Simulation summary

In experiments on bulk PbS (Fm-3m), the band gap is 0.41 eV (direct). At the HSE level, a (110)-oriented surface of galena (PbS) [#225] (4.2 Å film) shows a theoretical band gap of 2.49 eV.

According to HSE06@PBE, a (11-20) film of InGaAlAs3 (about 8 Å thick (on the ordered crystal's own axes), with Sb for the outermost As) has an electron affinity of 3.74 eV.

According to LDA, an atomically thin sheet of Al₂TeSe has a mean electron mass of 0.41 electron masses.

At the GGA-PBE level, neutral F in an interstitial position in trigonal InGaAlSb₃ [#156] (24-atom cell, from the pure elements) shows a defect formation energy of -2.48 eV.